{"formula": "ScZr2Au6", "sg": "#12", "case": "neutral antisite scandium on the zirconium sublattice (ScZr), 27-atom cell, from the pure elements", "xc": "GGA-PBEsol", "ΔEf [eV]": -0.47}
{"formula": "NaCl-type indium phosphide", "case": "sulfur dopant on a phosphorus site (SP), 1 in 16", "xc": "SG4", "D(E) averaged from about 0.4 eV below to about 0.4 eV above EF [states/eV per atom]": 0.457}